Calculations on tetragonal Cs3Ag2I2Br3 in I4/mmm, #139 with HSE06 yield a calculated Eg (direct) of 3.28 eV, a calculated band gap including spin-orbit coupling of 2.05 eV and a calculated spin-orbit-corrected direct band-gap energy of 2.96 eV.

Calculations on monoclinic Cu2AmO2(PO4)2 in C2/m, #12 with HSE06 yield a calculated Eg (direct) of 2.73 eV.